substitutional Mg on Cu sites at the (101)[010] symmetric tilt grain boundary of θ-phase CuAl$_2$, on an Cu site in the boundary plane, one solute per 0.92 nm²; r2SCAN (remark: not checked against measurements; a lower structure of the clean boundary exists); E$_{seg}$ relative to a substitutional site in bulk CuAl$_2$ (negative if bound): -0.29 eV
Cu substituting for Al at the metastable form of the coincidence interface of Al-terminated θ-CuAl2(001) with Ta-terminated WC-type TaN(0001), one antisite atom per 1.08 nm², matched at 3:15 surface cells, rotated by 15°, TaN strained by 0.1% and -3.7%; PBEsol (remark: not checked against measurements; an idealized interface, with no sites tried inside the TaN; the clean interface may be only metastable); solute binding energy at the most stable site relative to a substitutional site in bulk CuAl$_2$, negative if bound: -0.21 eV